DFT results

Crystal & Space group & Functional & Result & measured \\
\hline
trigonal Ga1 Ge1 S3 & P$\bar{3}$1m & r²SCAN+D3(BJ) & density 3.862 g/cm³; mean distance to the nearest neighbour 2.277 Å; lattice constant a 6.064 Å; lattice constant c 6.442 Å; mean distance from the Ga site to its 6 nearest neighbours 2.504 Å & - \\
rhombohedral C1 Pb6 Si3 & R3m & r²SCAN & density 7.438 g/cm³; mean distance to the nearest neighbour 2.603 Å; lattice constant a 4.336 Å; lattice constant c 55.10 Å; mean distance from the Pb site to its first shell of neighbours 2.717 Å & - \\
tetragonal ordered Hf$_{0.5}$Ti$_{0.5}$O$_2$ & P$\bar{4}$m2 & r²SCAN & density 7.732 g/cm³; mean distance to the nearest neighbour 1.976 Å; lattice constant a 3.476 Å; lattice constant c 5.160 Å; mean distance from the Ti site to its 4 nearest neighbours 1.953 Å & Hf0.5Ti0.5O2 (Pbcn): density 7.21 g/cm³ \\
cubic Co1 Ga1 Ru1 Zr1 & F$\bar{4}$3m & GGA-PBEsol & density 9.354 g/cm³; mean distance to the nearest neighbour 2.645 Å; lattice constant a 6.108 Å; mean distance from the Ga site to its 8 nearest neighbours 2.645 Å & - \\
trigonal B4 In2 P3 Sb3 & P3m1 & r²SCAN & density 5.265 g/cm³; mean distance to the nearest neighbour 2.199 Å; lattice constant a 3.491 Å; lattice constant c 21.85 Å; mean distance from the B site to its 4 nearest neighbours 2.127 Å & - \\
triclinic Br2 Cu2 I2 Zn1 & P1 & GGA-PBEsol & density 5.297 g/cm³; mean distance to the nearest neighbour 2.472 Å; lattice constant a 5.648 Å; lattice constant b 5.771 Å; lattice constant c 7.014 Å; mean distance from the Cu site to its 4 nearest neighbours 2.499 Å & - \\
hexagonal As1 Pd1 Sr1 & P$\bar{6}$m2 & r²SCAN & density 6.263 g/cm³; mean distance to the nearest neighbour 2.764 Å; lattice constant a 4.290 Å; lattice constant c 4.474 Å; mean distance from the Sr site to its 12 nearest neighbours 3.338 Å & - \\
triclinic ordered BaAu$_2$SnSe$_{0.5}$S$_{2.5}$Te & P1 & GGA-PBEsol & density 6.696 g/cm³; mean distance to the nearest neighbour 2.504 Å; lattice constant a 6.754 Å; lattice constant b 7.928 Å; lattice constant c 8.326 Å; mean distance from the Au site to its first shell of neighbours 2.762 Å & - \\
NaInCr2O8 & C2/m & HSE & density 3.472 g/cm³; mean distance to the nearest neighbour 1.732 Å; lattice constant a 8.817 Å; lattice constant b 5.630 Å; lattice constant c 7.127 Å; β of the conventional cell 90.78 ° & - \\
tetragonal Ge3 Mo1 Zr4 & I4/mcm & r²SCAN & density 7.626 g/cm³; mean distance to the nearest neighbour 2.732 Å; lattice constant a 10.56 Å; lattice constant c 5.306 Å; mean distance from the Zr site to its 15 nearest neighbours 3.143 Å & - \\
triclinic C$_6$H$_{10}$Cl$_4$N$_4$Pd & P$\bar{1}$ & r²SCAN+D3(BJ) & density 2.093 g/cm³; mean distance to the nearest neighbour 1.276 Å; lattice constant a 6.944 Å; lattice constant b 7.094 Å; lattice constant c 7.123 Å; mean distance from the Pd site to its 4 nearest neighbours 2.315 Å & - \\
MgLaYAl & P-43m & r²SCAN & density 4.227 g/cm³; mean distance to the nearest neighbour 3.236 Å; lattice constant a 7.598 Å & - \\